Calculations on FeNa2F5 in C2/c (gap: HSE06, wavelength: 203, period: 105, width: 32, height: 158) with r2SCAN+U with the gap of HSE06, with independent particles yield a thin-film refractive index (n) at λ = 203 nm of 1.78 and a film k at 203 nm of 0.18.